First-principles data

Within MACE-MPA-0 (machine-learned potential), Sb3Al5PAs7 (R3m, No. 160) (remark: without LO-TO splitting) is found to have a highest phonon wavenumber at q = 0 (without LO–TO splitting) of 427 cm-1.
Zn3Hg2STe4 (R3m, No. 160) was studied in PET-OMat-S (machine-learned potential) (remark: without LO-TO splitting), where its highest phonon wavenumber at q = 0 (without LO–TO splitting) equals 246 cm-1.
Cs2Ba2PAs (P4mm, No. 99) was studied in MACE-MPA-0 (machine-learned potential) (remark: without LO-TO splitting), where its highest phonon wavenumber at q = 0 (without LO–TO splitting) equals 192 cm-1.
Sc3RhCo2Ge3 (Amm2, No. 38) was studied in SevenNet-l3i5 (machine-learned potential) (remark: without LO-TO splitting), where its highest phonon wavenumber at q = 0 (without LO–TO splitting) equals 273 cm-1.
Within MACE-MPA-0 (machine-learned potential), SrSbS4 (P-1, No. 2) (remark: doubtful: it relaxed to a cell whose proportions differ from the given one's by over 8%; without LO-TO splitting) is found to have a highest phonon wavenumber at q = 0 (without LO–TO splitting) of 429 cm-1.
Sc3Ir2Zn (P4/mmm, No. 123) was studied in PET-OMat-S (machine-learned potential) (remark: without LO-TO splitting), where its highest phonon wavenumber at q = 0 (without LO–TO splitting) equals 299 cm-1.
Within PET-OMAD-S (machine-learned potential), Rb2SnBr2I2 (I4/mmm, No. 139) (remark: without LO-TO splitting) is found to have a highest phonon wavenumber at q = 0 (without LO–TO splitting) of 99 cm-1.
Within r2SCAN+D3(BJ)-ATM, C7H4BrNS (P21, No. 4) (remark: without LO-TO splitting) is found to have a highest phonon wavenumber at q = 0 (without LO–TO splitting) of 3250 cm-1.